Sc3Ga2Al3N8 in Cmm2 by rSCAN → theoretical smallest direct gap 3.093 eV
monteponite (cadmium(II) oxide), under biaxial strain of -1% in the (110) plane by HSE06 hybrid DFT → theoretical smallest direct gap 2.261 eV, energy relative to the unstrained cell 1.791 meV/atom, mean in-plane stress, positive in tension -2.211 GPa [measured: unstrained CdO (Fm-3m): smallest direct gap 2.3 eV (approximate)]
CaSiH6 in R-3, No. 148 by M08-SO → theoretical smallest direct gap 6.495 eV
Sr4Li3AgTe4F4 in I-42m, -3% uniaxial strain along [110] by TASK → theoretical smallest direct gap 3.581 eV
CaWO4 in I41/a, -1.5% uniaxial strain along [001] by optB88-vdW → theoretical smallest direct gap 4.059 eV
In4SiS4 in Cc, +2% uniaxial strain along [010], other dimensions held by GW (G0W0@PBEsol) → theoretical smallest direct gap 1.029 eV
montroydite (HgO) in Pnma by HSE06+D3(BJ) → theoretical smallest direct gap 2.630 eV
ordered InSb2O4Br0.5Cl0.5 in I4/mmm, No. 139 by DFT-LDA → theoretical smallest direct gap 1.713 eV